Computed values

* Ta2NbMo2S10 [P1]: r²SCAN+D3(BJ) density of electronic states g(E) within roughly 0.4 eV on either side of the Fermi level 0.384 states/eV per atom
* Ba5Se2S2Te [Cm]: HSE06 average volume per atom 36 Å^3/atom
* Co5Ge3(10-11) slab [P63/mcm], 7.4 Å film: PBEsol net magnetization 0.5 μ_B/atom
* ScZnGa5 [P4/mmm], neutral Ga self-interstitial, 28-atom cell, from the pure elements: r2SCAN ΔE_f 1.0 eV